First-principles data

Compound  Space group  Case  Functional  Remark  Result
substitutional rhenium on an zirconium site in a-Ni₅₀Zr₅₀  -  mean of the per-site values  DFT-r2SCAN  this method missed its lab check; a learned potential made the glass; some hops differ from the host atom's; only 1 site gave a value; sites were chosen for an easy hop of the host's atom  activation energy of the vacancy hop relative to Zr's own (barrier difference less binding) 1.02 eV
periodic (111) heterostructure of alternating B1-phase MgO and ZnO layers  -  cation planes per layer: 3/1, stress: 0, space group: R-3m, axes: pseudocubic, a ≤ b ≤ c  PBEsol on r2SCAN+rVV10 geometries  this method missed its lab check  optical permittivity along a 3.56; optical permittivity along b 3.56; optical permittivity along c 3.56
Mg-doped Σ7 (321)[-111] symmetric tilt grain boundary of bcc Mo  -  solute coverage of 1.08 nm⁻²  RPBE  the same calculation in r2SCAN missed its lab check  segregation energy from its most stable site in bulk Mo (negative if bound) (most stable site) -0.51 eV
a-InGaZnO₄ at a low density of 5.24 g/cm³  -  O atom (bonded to 2 In and 2 Zn; 3.17 Å from the defect) at an O vacancy with one H 2.1 Å away (charge -1; as H on metal; the missing O was bonded to 2 Ga and 1 Zn; the metals nearest to the vacant site are Ga at 1.4 Å, Ga at 1.4 Å, Zn at 1.9 Å, Ga at 3.8 Å and In at 3.8 Å)  LAK on r2SCAN geometries  such values missed their lab check; a learned potential made the glass; metals trap two of the electrons, and in HSE06 such forms are almost never as stable as charge +1  quadrupole coupling C_Q of ¹⁷O 2.24 MHz
interstitial C near the interface of amorphous Al2O3 on amorphous InGaZn4O7  -  1.8 Å into the amorphous InGaZn4O7 from interface 1, bonded to 3 O at charge +4, bonded to 1 O + 2 Zn at charge 0  DFT-HSE06  one site in one model; one charge is only metastable; the glass itself may hold the carrier; a lower electronic state wasn't relaxed; this method missed its lab check  vertical level above valence band of amorphous InGaZn4O7 (charge 0 to +1) 1.62 eV; relaxation energy after the vertical transition (charge 0 to +1) 1.21 eV; mass-weighted displacement ΔQ between the charge states (+1/0) 3.9 amu^½ Å
bond cleavage in CH₃CH₂I* to yield C₂H₅* and I* on Rh(111) with an acetylacetonate adlayer of 1.9 ligands nm⁻²  -  1.57 nm² cell, acac: acetylacetonate  optB88-vdW//rev-vdW-DF2  not checked against measurements  reaction energy (each species adsorbed separately) -1.41 eV
interstitial O near the a-SiO₂/a-InGaZnO₄ interface  -  site 4.7 Å into a-InGaZnO₄ as measured from interface 1, bonding partners 1 In + 1 O + 1 Zn and 1 Ga + 1 In + 1 Zn in charge states +2 and -2, respectively  HISS  one site in one model; shallow levels aren't counted  stable charge with the Fermi level at the VBM of amorphous InGaZnO4 2 e; stable charge with the Fermi level at the CBM of amorphous InGaZnO4 -2 e
ZnTe  F-43m  interstitial Pd, in the growth that favours it most, with chemical potentials relative to the elements of -0.44 eV for Pd  r2SCAN+rVV10 with HSE06 band edges  a lower state may be missing; not checked against measurements  formation energy with Fermi level at valence band top (charge +1) 1.09 eV; formation energy with Fermi level at valence band top (charge 0) 1.28 eV; formation energy with Fermi level in mid gap 1.28 eV
the reaction SiCl2I2* → SiClI2* + Cl* on Si-terminated Mo5Si3(110)  -  -  RPBE//rev-vdW-DF2  DFT didn't follow the whole path; the reactant is unbound in this method, so this means little  activation barrier from the adsorbed reactant 0.07 eV
gas-phase proton-transfer reaction MoF₅I + HI → MoF₄I₂ + HF  -  -  CCSD(T)//ωB97X-D3(BJ)  the same calculation in ωB97M-V missed its lab check on activation energies; its basis overbinds saddles with such heavy atoms, so the barrier is probably too low  activation enthalpy at 298 K (from separated reactants, singlet path) 82.2 kJ/mol
zincblende zinc(II) sulfide  F-43m  zinc-site lead (Pb_Zn), dopant-favourable growth limit, (Δμ_Pb, Δμ_Zn) = (-1.32, -1.97) eV with respect to the elements  r2SCAN with HSE06 band edges  not checked against measurements  formation energy with Fermi level at valence band top (charge +2) -0.10 eV; formation energy with Fermi level at valence band top (charge +1) 0.45 eV; formation energy with Fermi level at valence band top (charge 0) 1.64 eV; formation energy with Fermi level in mid gap 1.64 eV
beta-trisilicon tetranitride  P6₃/m  vacancy–boron defect pair (V_N–B_Si), N site with Si coordination number 3 and average bond distance 1.73 Å, supercell moment 0 μB for charge 0, 1 μB for charge -1  DD-r2SCAN  one charge is never the lowest (negative U); such values missed their lab check  vertical emission energy if radiative (electron capture at charge 0) 0.70 eV; vertical photoionization energy (electron release from charge -1) 2.48 eV; vertical emission energy if radiative (hole capture at charge -1) 4.47 eV; vertical photoionization energy (hole release from charge 0) 6.25 eV
amorphous In-Ga oxide (In:Ga = 1:1)  -  O atom (bonded to 1 In and 2 Ga; 3.49 Å from the defect) at interstitial H (charge +1; as a hydroxyl; nearest metals Ga at 2.5 Å, In at 2.7 Å, In at 2.7 Å, Ga at 2.8 Å and In at 3.1 Å)  HSE06 on r2SCAN geometries  such values missed their lab check; a learned potential made the glass  quadrupole coupling C_Q of ¹⁷O 4.91 MHz
Si(GeH₃)(OH)₂-GeH₃ SiGe cluster at the second transition state of aqueous H₂O₂ oxidation of its Si-Ge bond  -  1 further explicit water, etchant at 1 mol/L, multistep oxidation; at this point: Ge-O forms, Si-Ge breaks, O-O breaks and H transfer  B3LYP-D4/C-PCM  -  Si-Ge distance (bond to the leaving group) 2.520 Å; magnitude of the imaginary frequency 417 cm-1
pristine GaN(10-10)  -  surface N atom (bonded to 3 Ga, and to Si of the adsorbate; 0.2 Å above the adsorbate-free surface's top heavy atom) beside intact adsorbed Si2Cl6, surface coverage 1.01 nm⁻²  r2SCAN on r2SCAN+rVV10 geometries  partly dissociated, with a bond stretched by over 18%; at best metastable, as a reacted form is lower  Bader charge of N (ground state) -1.83 e; Bader charge of N (with the core hole, counting its charge) -1.49 e
Ge vacancy near the SiO₂/Si₀.₅Ge₀.₅(001) interface (Si₀.₅Ge₀.₅ strained to Si)  -  in the Si₀.₅Ge₀.₅, 6.4 Å away from interface 1, site bonded to 2 germanium and 2 silicon atoms  DFT-r2SCAN  one site in one model; a nearby site is lower; a lower state of another sort isn't counted; the same calculation in HSE06 missed its lab check  transition level above valence band of Si0.5Ge0.5 (-1/-2) 0.32 eV